Calculated properties

## CdZnS2 [P3m1], neutral S vacancy (next to 1 Cd and 3 Zn), 36-atom cell, from the pure elements
PBE results
formation energy E_f: 2.98 eV

## rhombohedral graphite (C) [R-3m], sheet, 4 layers
rev-vdW-DF2 results
remark: doubtful: differences from other cells or methods may come from unequal k-meshes, smearings or other settings
thickness d from the bottommost to the topmost atom: 9.987 Å
mean layer spacing: 3.329 Å

## Mo2S2SeTe [#156], neutral selenium-on-tellurium antisite defect, 24-atom cell
PBE+D3(BJ) results
theoretical largest eigenvalue gap in the neighborhood of the Fermi level: 0.348 eV
theoretical E_LUMO − E_HOMO: 0.348 eV

## ordered Cd0.5Zn0.5Se (11-20) [#156], 12.4 Å film
PBEsol results
ionization energy: 5.69 eV

## InGaAlAs3 (indium gallium aluminum arsenide) [#44], neutral indium-on-gallium antisite defect, 30-atom cell, from the pure elements
PBE results
formation energy E_f: 0.20 eV

## HfPtSSe3 [#6], ultrathin sheet, 1 layer
LDA results
cleavage energy: 0.35 J m-2

## IrSbTe (100) [#29], 6.4 Å film
revPBE results
theoretical Eg^dir: 0.584 eV

## LiYHfZr [P3m1], neutral Li-on-Zr antisite, 36-atom cell, from the pure elements
PBEsol results
formation energy E_f: 0.86 eV

## NbWCr2N2 (niobium tungsten chromium nitride) [#129]
SevenNet-l3i5 (machine-learned potential) results
ΔEf: -0.42 eV atom⁻¹

## columbite titanium dioxide, nitrogen atom occupying an oxygen lattice site, 1 in 16
MACE-MPA-0 (machine-learned potential) results
substitution energy: 4.36 eV

## ordered Cd0.5Mg0.5O (10-10) [#166], 5.4 Å film
HSE03 results
conduction band minimum below the vacuum level: 3.29 eV

## NaLiAl2Se4 [C2221]
PBEsol results
volume: 25.1 Å³/atom